| Crystal | Space group | System | Theory | Remark | Isotropic hyperfine coupling constant of ⁶⁷Zn [MHz] | ⁶⁷Zn anisotropic hyperfine constant b (A∥ = a + 2b) [MHz] |
|---|---|---|---|---|---|---|
| ZnO | - | nearest-neighbor V$_{Zn}$–H$_{i}$ pair, charge 0, spin 1/2, about C1 symmetry, nucleus: Zn with 4 O at 1.94 to 2.00 Å, 2.0 Å from the atom with the most spin, the higher in isotropic coupling's size of 2 such | r²SCAN on HSE06 geometries | the isotropic part lacks core polarization | -18.9 | -2.29 |
| InGaZnO4 | P2/m | Se on O's site, Ga and Zn ordered in rows, charge +3, spin 1/2, on the O site with 1 Ga and 3 In at a mean 2.15 Å, about C1 symmetry, nucleus: Zn with 4 O at 1.94 to 2.15 Å, 2.92 Å from the atom with the most spin | hybrid DFT (HSE06) | this charge is never the stable one; the isotropic part lacks core polarization | -5.65 | 0.34 |